r2SCAN+U predicts that GdCrO₄ (gadolinium chromate(V)) [I4₁22] has a Gd 5d PDOS per atom integrated over occupied states of 1.1, an occupied Gd 5d band centre relative to the VBM of -4.61 eV, a Gd 4f PDOS per atom integrated over occupied states of 7.0, an occupied Gd 4f band centre relative to the VBM of -3.95 eV, a Cr 3d PDOS per atom integrated over occupied states of 3.9 and an occupied Cr 3d band centre relative to the VBM of -4.96 eV.
r2SCAN+rVV10 predicts that Y4SbTe3 [Cmmm] has an Y 4d PDOS per atom integrated over occupied states of 2.2, a Sb 5s PDOS per atom integrated over occupied states of 1.5, an occupied Sb 5s band centre relative to EF of -10.21 eV, a Sb 5p PDOS per atom integrated over occupied states of 3.9, an occupied Sb 5p band centre relative to EF of -3.25 eV and a Te 5s PDOS per atom integrated over occupied states of 1.6.
r2SCAN+rVV10 gives C₇H₇NO₂ [P2₁] a C 2p PDOS per atom integrated over occupied states of 2.7, an occupied C 2p band centre relative to the VBM of -4.39 eV, a H 1s PDOS per atom integrated over occupied states of 0.7, an occupied H 1s band centre relative to the VBM of -5.02 eV, an O 2p PDOS per atom integrated over occupied states of 4.7 and an occupied O 2p band centre relative to the VBM of -3.08 eV.
r2SCAN+rVV10 gives C₂₀H₃₆BrCuN₄ [I-4m2] a C 2p PDOS per atom integrated over occupied states of 2.9, an occupied C 2p band centre relative to the VBM of -5.09 eV, a Br 4p PDOS per atom integrated over occupied states of 5.8 and an occupied Br 4p band centre relative to the VBM of -0.09 eV.
r²SCAN gives Co₂YSb₂ [I4/mmm] an Y 4d PDOS per atom integrated over occupied states of 2.2, an occupied Y 4d band centre relative to EF of -2.65 eV, a Co 3d PDOS per atom integrated over occupied states of 8.1, an occupied Co 3d band centre relative to EF of -1.86 eV, a Sb 5s PDOS per atom integrated over occupied states of 1.5 and an occupied Sb 5s band centre relative to EF of -10.69 eV.
r2SCAN+rVV10 predicts that ZrLa₄N₄ [R-3m] has a N 2p PDOS per atom integrated over occupied states of 3.9 and an occupied N 2p band centre relative to EF of -3.42 eV.
r²SCAN gives FeCoGaAl [Pmmm] a Fe 3d PDOS per atom integrated over occupied states of 7.0, an occupied Fe 3d band centre relative to EF of -2.12 eV, a Co 3d PDOS per atom integrated over occupied states of 8.0, an occupied Co 3d band centre relative to EF of -1.97 eV, a Ga 4s PDOS per atom integrated over occupied states of 1.1 and an occupied Ga 4s band centre relative to EF of -7.75 eV.
r²SCAN gives Cu5ZnAl2 [I41/amd] a Cu 3d PDOS per atom integrated over occupied states of 9.8, an occupied Cu 3d band centre relative to EF of -3.69 eV, a Zn 3d PDOS per atom integrated over occupied states of 10, an occupied Zn 3d band centre relative to EF of -8.00 eV, an Al 3p PDOS per atom integrated over occupied states of 3.0 and an occupied Al 3p band centre relative to EF of -4.03 eV.
r²SCAN gives PtKGe₂ [Cmcm] a Ge 4p PDOS per atom integrated over occupied states of 2.7 and an occupied Ge 4p band centre relative to EF of -3.05 eV.
r²SCAN predicts that Ti4RuRh3 [P4/mmm] has a Ti 3d PDOS per atom integrated over occupied states of 2.7, an occupied Ti 3d band centre relative to EF of -2.93 eV, a Ru 4d PDOS per atom integrated over occupied states of 7.4, an occupied Ru 4d band centre relative to EF of -3.33 eV, a Rh 4d PDOS per atom integrated over occupied states of 8.3 and an occupied Rh 4d band centre relative to EF of -3.69 eV.
r²SCAN gives Sr3Ag3Al8 [Immm] an Ag 4d PDOS per atom integrated over occupied states of 9.8, an occupied Ag 4d band centre relative to EF of -5.42 eV, an Al 3p PDOS per atom integrated over occupied states of 2.5 and an occupied Al 3p band centre relative to EF of -2.61 eV.
r²SCAN predicts that La3Ga3Al [C2/m] has a Ga 4p PDOS per atom integrated over occupied states of 2.2, an occupied Ga 4p band centre relative to EF of -1.74 eV, an Al 3p PDOS per atom integrated over occupied states of 2.0 and an occupied Al 3p band centre relative to EF of -2.82 eV.
r2SCAN+rVV10 gives Cs2(OH)I [P21/m] an I 5p PDOS per atom integrated over occupied states of 5.7 and an occupied I 5p band centre relative to the VBM of -0.85 eV.
r2SCAN+rVV10 gives BiCuBaSb [P4/nmm] a Bi 6p PDOS per atom integrated over occupied states of 3.6, an occupied Bi 6p band centre relative to EF of -1.86 eV, a Sb 5s PDOS per atom integrated over occupied states of 1.7, an occupied Sb 5s band centre relative to EF of -9.33 eV, a Sb 5p PDOS per atom integrated over occupied states of 4.4 and an occupied Sb 5p band centre relative to EF of -2.49 eV.
r²SCAN gives AuCu3-type Ga₃Lu a Ga 4p PDOS per atom integrated over occupied states of 1.9 and an occupied Ga 4p band centre relative to EF of -3.62 eV.
r²SCAN predicts that W₂As₃ [P2₁/m] has a W 5d PDOS per atom integrated over occupied states of 5.1, an occupied W 5d band centre relative to EF of -2.88 eV, an As 4s PDOS per atom integrated over occupied states of 1.6, an occupied As 4s band centre relative to EF of -11.16 eV, an As 4p PDOS per atom integrated over occupied states of 3.4 and an occupied As 4p band centre relative to EF of -3.64 eV.